DFT results

formula	symmetry	system	theory	calculated energy gap [eV]
Y2FeAu	P4/mmm	-1.5% biaxial strain in the (001) plane	LDA+SOC	0.0